When the reaction CH3CC* → CH3C* + C* on Ru/Si-terminated CsCl-type RuSi(110) is calculated with optB88-vdW//rev-vdW-DF2 (remark: not checked against measurements), the ΔE$_{rxn}$ (species adsorbed separately) is 0.51 eV.

We ran optB88-vdW//rev-vdW-DF2 on the bond scission of adsorbed Mo(OH)Cl$_{4}$ that gives MoOCl$_{4}$* and H* on molybdenum (321) (remark: this method puts whole depositions too far uphill) and found that its ΔE$_{rxn}$ (species adsorbed separately) is -1.05 eV.

We ran r2SCAN+rVV10//rev-vdW-DF2 on the reaction SiHF2* → SiF2* + H* on Si-terminated NiSi2(111) (remark: not checked against measurements) and found that its ΔE$_{rxn}$ (species adsorbed separately) is 0.22 eV.

When the reaction Al(iPr-amd)* → Al* + iPr-amd* on Al/Ni-terminated NiAl(110) (iPr-amd: N,N'-diisopropylacetamidinate) is calculated with rev-vdW-DF2 (remark: this method puts whole depositions too far uphill), the ΔE$_{rxn}$ (species adsorbed separately) is 1.29 eV.

When the reaction aniline → NHPh* + H* (by N-H scission, on the surface's metal atoms) on bare tetragonal W2N(001), of the β-Mo2N type (in-plane cell area 1.46 nm²) is calculated with r2SCAN+rVV10 (remark: not checked against measurements; the slab has a lower form), the adsorbed-product state energy with respect to the isolated reactants is -4.02 eV.

When the reaction Ti(CH3CH(CH3)O)4(NH3)* → Ti(CH3CH(CH3)O)4* + NH3* on N/Ti-terminated TiN(100) is calculated with rev-vdW-DF2 (remark: this method puts whole depositions too far uphill), the ΔE$_{rxn}$ (species adsorbed separately) is -0.36 eV.

When the dissociation of adsorbed Ta(HBr)(NH$_{2}$) to adsorbed Ta(NH$_{2}$) and HBr on N-terminated ε-TaN(10$\bar{1}$1) is calculated with RPBE//rev-vdW-DF2 (remark: this method puts whole depositions too far uphill), the ΔE$_{rxn}$ (species adsorbed separately) is 0.04 eV.

We ran optB88-vdW//rev-vdW-DF2 on the reaction Ni(Cp)* + O* → Ni* + cyclo[CH(O)CHCHCHCH]* on Ni(111) (remark: this method puts whole depositions too far uphill) and found that its ΔE$_{rxn}$ (species adsorbed separately) is 1.27 eV.